Calculated properties

| Compound | Case | Theory | Remark | Energy of the final state relative to the neutral dangling bond alone, H2 in the gas and an electron at the conduction edge of Si [eV] |
|---|---|---|---|---|
| near-interface Si dangling bond with three Si back-bonds at HfO2/Si(001) | 0.7 Å into the Si from interface 2, the lower (001) face of Si against HfO2, total charge -1, reaction: Si-H + H in a bond of the channel → bare Si + H2 | DFT-HSE06 | one path at one site in one model; the atom ends bonded to another, not bare; only one step of a longer route, starting from an intermediate; the products have a lower arrangement; this method missed its lab check | -0.72 |